Calculated properties

Formula	Space group	Case	Method	Remark	Phonon thermal conductivity degradation (T = 300 K) [%]	Increase in thermal resistivity at room temperature [m K/kW]
4H-SiC	-	substitutional Er on the Si site, 4H polytype, quasi-cubic (k) Si site, charge +1, 2 unpaired electrons, no free-carrier scattering, 1e20 defects/cm³, averaged over directions	r²SCAN + T-matrix and Boltzmann transport	this method missed its lab check on dopants that give free carriers; the defect's scattering is probably a little low; leaves out scattering by the defect's spin or reorientation; rough, as its electronic state depends on the k-points; sensitive to a small gap between the defect's levels	72	5.9
zinc oxide (ZnO)	-	substitutional Rh on the Zn site, neutral, 3 unpaired electrons, 1e20 defects/cm³, averaged over directions	HSE06 (partly with r²SCAN force constants) + T-matrix and Boltzmann transport	the same calculation in r2SCAN missed its lab check; leaves out scattering by the defect's spin or reorientation	32	8.8
sapphire (Al$_{2}$O$_{3}$)	-	substitutional Se on the O site, charge +4, Se relaxed off the site, like an interstitial beside a vacancy, no free-carrier scattering, 1e20 defects/cm³, averaged over directions	PBEsol (partly with r²SCAN force constants) + T-matrix and Boltzmann transport	the same calculation in r2SCAN missed its lab check on dopants that give free carriers; the defect's scattering is probably a little low	41	19
zinc-blende GeSi	F$\bar{4}$3m	interstitial Au, ordered model, charge +1, no free-carrier scattering, 1e20 defects/cm³	r²SCAN + T-matrix and Boltzmann transport	this method missed its lab check on dopants that give free carriers; may not be converged in the phonon mesh; the real, disordered material conducts heat much less well; rough, as an atom is too loosely held to be harmonic	79	29
aluminum arsenide (AlAs)	-	substitutional B on the As site, neutral, 2 unpaired electrons, 1e20 defects/cm³	r²SCAN + T-matrix and Boltzmann transport	this method missed its lab check; leaves out scattering by the defect's spin or reorientation; rough, as its electronic state depends on the k-points; sensitive to a small gap between the defect's levels	80	39
Si	-	interstitial Al, charge +2, 1 unpaired electron, no free-carrier scattering, 1e20 defects/cm³	HSE06 (partly with r²SCAN force constants) + T-matrix and Boltzmann transport	the same calculation in r2SCAN missed its lab check on dopants that give free carriers; leaves out scattering by the defect's spin or reorientation	34	2.9
rutile GeO$_{2}$	-	interstitial B, charge +3, no free-carrier scattering, 1e20 defects/cm³, averaged over directions	HSE06 (partly with r²SCAN force constants) + T-matrix and Boltzmann transport	the same calculation in r2SCAN missed its lab check on dopants that give free carriers; the defect's scattering is probably a little low	28	7.5
beta-Ga$_{2}$O$_{3}$	-	interstitial Fe, charge +3, 5 unpaired electrons, no free-carrier scattering, 1e20 defects/cm³, averaged over directions	HSE06 (partly with r²SCAN force constants) + T-matrix and Boltzmann transport	the same calculation in r2SCAN missed its lab check on dopants that give free carriers; the defect's scattering is probably a little low; leaves out scattering by the defect's spin or reorientation; probably a little high, from the phonon mesh; rough, as a distortion around the defect is nearly unstable	35	33